- Nb5Fe(100) in Cmmm, 6.8 Å film: DFT (PBEsol) magnetic moment 0.19 μB per atom
- Ti3Ir2Pt, (101) film, about 11 Å thick ({301} on the underlying tetragonal axes), with Co for the outermost Ir: DFT (PBEsol) magnetic moment 0.05 μB per atom
- TbAgTe2 in P-42_1m: mBEEF (remark: not the ground state) magnetic moment 1.50 μB per atom
- Rb2RuCl4Br2 in I4/mmm: DFT-LDA magnetic moment 0.22 μB per atom
- La2Mn2O3Se2(100) in I4/mmm, 8.1 Å film: HSE06 hybrid DFT (remark: not the ground state) magnetic moment 1.00 μB per atom
- Fe2Ir5Ni2, (001) film, about 11 Å thick (on the ordered crystal's own axes): vdW-DF-C09 (remark: not the ground state) magnetic moment 0.63 μB per atom
- Fe5B2Ga in I4/mcm: MVS magnetic moment 1.54 μB per atom
- HfVS2Se2 in Cm: rVV10 magnetic moment 0.18 μB per atom